Computed values

compound, symmetry, case, method, remark, result
O4 Si1 Zr1, #141, interstitial Pt, DD-RSH-CAM, -, "distance from the Pt atom to its nearest neighbour, O (charge +4) 1.96 Å; distance from the Pt atom to its nearest neighbour, O (charge +3) 1.96 Å; distance from the Pt atom to its nearest neighbour, O (charge +2) 1.96 Å; distance from the Pt atom to its nearest neighbour, O (charge +1) 2.01 Å; distance from the Pt atom to its nearest neighbour, O (charge 0) 2.00 Å; distance from the Pt atom to its nearest neighbour, Si (charge -2) 2.22 Å"
orthorhombic SrBi2Ta2O9, #36, interstitial Pt, HSE06, this charge state isn't settled, "distance from the Pt atom to its nearest neighbour, O (charge +5) 1.91 Å; distance from the Pt atom to its nearest neighbour, O (charge +4) 1.99 Å; distance from the Pt atom to its nearest neighbour, O (charge +2) 1.98 Å"
Ga1 In1 O4 Zn1, #160, interstitial Pt, r2SCAN, -, "distance from the Pt atom to its nearest neighbour, O (charge 0) 1.98 Å"
HfZrO4, Cmmm, Pt on Hf's site, DD-RSH-CAM, -, "distance from the Pt atom to its nearest neighbour, O (charge -2) 2.19 Å; displacement of the Pt atom from the lattice site (charge -2) 0.00 Å; distance from the Pt atom to its nearest neighbour, O (charge -4) 1.96 Å; displacement of the Pt atom from the lattice site (charge -4) 1.32 Å"
cubic SrTiO3, -, Pt substitutional on Sr, DD-RSH-CAM, this charge state isn't settled, "distance from the Pt atom to its nearest neighbour, O (charge +6) 1.95 Å; displacement of the Pt atom from the lattice site (charge +6) 0.90 Å; distance from the Pt atom to its nearest neighbour, O (charge +5) 1.92 Å; displacement of the Pt atom from the lattice site (charge +5) 0.98 Å; distance from the Pt atom to its nearest neighbour, O (charge +2) 1.87 Å; displacement of the Pt atom from the lattice site (charge +2) 1.06 Å"
rhombohedral BaTiO3, -, Pt substitutional on Ti, DD-RSH-CAM, -, "distance from the Pt atom to its nearest neighbour, O (charge +4) 1.93 Å; displacement of the Pt atom from the lattice site (charge +4) 0.30 Å; distance from the Pt atom to its nearest neighbour, O (charge +2) 1.93 Å; displacement of the Pt atom from the lattice site (charge +2) 0.24 Å; distance from the Pt atom to its nearest neighbour, O (charge +1) 1.91 Å; displacement of the Pt atom from the lattice site (charge +1) 0.21 Å"
WO3, P21/c, Pt on W's site, HSE06, this charge state isn't settled, "distance from the Pt atom to its nearest neighbour, O (charge +4) 1.89 Å; displacement of the Pt atom from the lattice site (charge +4) 0.44 Å; distance from the Pt atom to its nearest neighbour, O (charge +1) 1.90 Å; displacement of the Pt atom from the lattice site (charge +1) 0.22 Å; distance from the Pt atom to its nearest neighbour, O (charge 0) 1.89 Å; displacement of the Pt atom from the lattice site (charge 0) 0.26 Å"